Computed values

formula & system & theory & remark & result \\
\hline
a free-standing (100) film of 6 cation layers cut from antipolar orthorhombic (Pbca) HfO2 & indexed on a 10.0 × 5.2 × 5.0 Å cell, at +3% biaxial strain, bare & r2SCAN+rVV10 & not checked against measurements; it may have no barrier to the lower form; only metastable & mean cation Bader charge in cation layer 1 (counted from the surface, mean of both faces) 2.57 e; mean cation Bader charge in cation layer 2 (counted from the surface, mean of both faces) 2.65 e; mean cation Bader charge in cation layer 3 (counted from the surface, mean of both faces) 2.67 e \\
a free-standing (101) film of 12 cation layers cut from polar orthorhombic (Pca21) Hf0.5Zr0.5O2 & polar axis c, Hf and Zr in alternate planes, with 3 H2O taken up on each face and 1 × (H⁺ taken off on the positive face and H⁺ added on the negative face) per 37 Å² cell & r2SCAN+rVV10 & not checked against measurements & mean cation Bader charge in cation layer 1 (counted from the polarization's positive face) 2.66 e; mean cation Bader charge in cation layer 2 (counted from the polarization's positive face) 2.67 e; mean cation Bader charge in cation layer 3 (counted from the polarization's positive face) 2.67 e; mean cation Bader charge in cation layer 4 (counted from the polarization's positive face) 2.67 e; mean cation Bader charge in cation layer 5 (counted from the polarization's positive face) 2.67 e; mean cation Bader charge in cation layer 6 (counted from the polarization's positive face) 2.67 e \\
freestanding (001)-oriented ZrO2 thin film 12 cation layers thick, cut from the ferroelectric orthorhombic Pca2_1 phase & spontaneous polarization along c, positive termination gains 1 F⁻ and negative termination has 1 O swapped for F, both per 27 Å² & r2SCAN+rVV10 & not checked against measurements & mean cation Bader charge in cation layer 1 (counted from the polarization's positive face) 2.65 e; mean cation Bader charge in cation layer 2 (counted from the polarization's positive face) 2.68 e; mean cation Bader charge in cation layer 3 (counted from the polarization's positive face) 2.68 e; mean cation Bader charge in cation layer 4 (counted from the polarization's positive face) 2.68 e; mean cation Bader charge in cation layer 5 (counted from the polarization's positive face) 2.68 e; mean cation Bader charge in cation layer 6 (counted from the polarization's positive face) 2.68 e \\